DFT results

| crystal | symmetry | case | method | remark | result |
|---|---|---|---|---|---|
| Ir$_6$TiMg$_5$ | Immm | (0 0 1) face, film thickness 6.5 Å | HISS | - | density of states within about 0.2 eV of the Fermi energy 0.474 states/eV per atom |
| NiVSi | Pnma | (0 1 0) face, film thickness 5.3 Å | DFT-PBEsol | doubtful | density of states within about 0.2 eV of the Fermi energy 0.977 states/eV per atom; degree of spin polarisation around E$_F$ 17.27 %; maximum local spin moment 1.150 Bohr magnetons |
| In$_3$Cu$_2$Au$_3$Pd | P$\bar{6}$2m | (10$\bar{1}$0) face, film thickness 19.8 Å | DFT-r2SCAN | doubtful | density of states within about 0.2 eV of the Fermi energy 0.315 states/eV per atom |
| Zr$_4$Mg$_3$ | I4/mmm | - | DFT-HSE06 | - | density of states within about 0.2 eV of the Fermi energy 0.505 states/eV per atom |
| Heusler GaNi$_2$Sc | - | (1 1 0) face, film thickness 6.3 Å | DFT-r2SCAN | - | density of states within about 0.2 eV of the Fermi energy 0.658 states/eV per atom |
| tetragonal Al3PdCe (100) surface | - | 4.3 Å thick layer | DFT-PBEsol | - | density of states within about 0.2 eV of the Fermi energy 2.123 states/eV per atom |
| ReB2-type WB2 | P63/mmc | - | DFT-PBEsol | - | density of states within about 0.2 eV of the Fermi energy 0.122 states/eV per atom |
| Zr$_2$HfCN$_2$ | I4/mmm | (1 1 0) face, film thickness 4.6 Å | MS-B86bl | - | density of states within about 0.2 eV of the Fermi energy 0.419 states/eV per atom |
| In$_6$La$_5$Sr | Immm | (1 0 0) face, film thickness 8.3 Å | DFT-r2SCAN | - | density of states within about 0.2 eV of the Fermi energy 0.952 states/eV per atom |
| Sc$_5$SeS$_5$ | C2/m | (1 0 0) face, film thickness 10.9 Å | r2SCAN+SOC | - | density of states within about 0.2 eV of the Fermi energy 0.379 states/eV per atom |
| Mn$_2$TaTi$_3$ | - | slab cut parallel to the (101) plane, ≈11-Å-thick layer with the outermost Mn substituted by Re, indices in the ordered crystal's lattice basis | DFT (LDA) | - | density of states within about 0.2 eV of the Fermi energy 0.924 states/eV per atom |
| NbIr3 | P63/mmc | (10-10) surface, 9.6 Å film | DFT (LDA) | - | density of states within about 0.2 eV of the Fermi energy 0.885 states/eV per atom |